r2SCAN run on CuZnPdO4 in Imma, 600 K finished: 50% quantile of the κL-weighted phonon frequency distribution for a 100 nm grain size = 84 cm-1, 90% quantile of the κL-weighted phonon frequency distribution for a 100 nm grain size = 258 cm-1
r2SCAN run on Nd2O2S in P-3m1, 300 K finished: 50% quantile of the κL-weighted phonon frequency distribution for a 100 nm grain size = 88 cm-1, 90% quantile of the κL-weighted phonon frequency distribution for a 100 nm grain size = 178 cm-1